First-principles data

Al2Ge2O7 (C2/c) by r2SCAN+rVV10 -> E_f -2.52 eV/atom
Ti3NbAl2 (P-3m1) by r2SCAN+rVV10 -> E_f -0.36 eV/atom
Mn₇(PO₄)₆ (P1̄) by r2SCAN+U -> E_f -2.37 eV/atom
BiTiNbO₆ (Pna2₁) by r2SCAN+rVV10 -> E_f -2.69 eV/atom
niobium triselenide (NbSe₃) (P2₁/m) by r2SCAN+rVV10 -> E_f -0.80 eV/atom
AgCu₂SbS₄ (I4̄2m) by r2SCANh -> E_f -0.29 eV/atom
SrSmAl₄ (F4̄3m) by r2SCAN -> E_f -0.40 eV/atom
Li2SrSiO4 (P3121) by r2SCAN+rVV10 -> E_f -2.94 eV/atom
RbCuZrTe₃ (P2₁/m) by r2SCAN -> E_f -0.96 eV/atom
Cu₆InO₈ (Fm3̄m) by r2SCAN -> E_f -0.91 eV/atom
BaNi₁₀P₆ (Cmce) by r2SCAN -> E_f -0.68 eV/atom
Fe₃NiP₂ (Pmm2) by r2SCAN -> E_f -0.36 eV/atom
NbSbO₄ (Pbcn) by r2SCAN+rVV10 -> E_f -2.22 eV/atom
HgTeO₄ (P2/c) by HSE06 -> E_f -0.70 eV/atom
Ti₃C₂ MXene (P6₃/mmc) by r2SCAN -> E_f -0.81 eV/atom
Ti2TcAl (Fm-3m) by r2SCAN -> E_f -0.52 eV/atom
Re₄As₅S₄ (F4̄3m) by r2SCAN -> E_f -0.40 eV/atom
Sc₂O (R3̄m) by r2SCAN+rVV10 -> E_f -2.09 eV/atom
Li₃Pd₄Cu₂ (P3̄m1) by r2SCAN -> E_f -0.28 eV/atom
Ho2CdTe4 (Fd-3m) by r2SCAN -> E_f -1.34 eV/atom
Ba₃Ta₆Si₄O₂₆ (P6̄2m) by HSE06 -> E_f -3.09 eV/atom
TbZrPt₆ (Fm3̄m) by r2SCAN -> E_f -1.11 eV/atom
Rb₂Pb₂Pt₂O₇ (P1̄) by HSE06 -> E_f -0.94 eV/atom
ZrAs (Fm-3m) by r2SCAN -> E_f -1.27 eV/atom
Y₄Se₃ (Cmmm) by r2SCAN -> E_f -1.70 eV/atom
manganese orthostannate (Mn₂SnO₄) (P4₃22) by r2SCAN+U -> E_f -2.00 eV/atom
LaRhGa₂ (Cmcm) by r2SCAN -> E_f -0.81 eV/atom
defect chalcopyrite zinc indium selenide by HSE06 -> E_f -0.73 eV/atom
Sr2NiIr2 (Immm) by r2SCAN -> E_f -0.26 eV/atom
Ge₅Te₆ (C2/m) by r2SCAN+D4 -> E_f 0.00 eV/atom
tin(IV) selenide (SnSe₂) (Fdd2) by r2SCAN -> E_f -0.39 eV/atom [expt.: SnSe2 (P-3m1): formation enthalpy -124.7 kJ/mol (298 K)]
Ba₃Sc₂WO₉ (P3̄m1) by r2SCAN -> E_f -3.33 eV/atom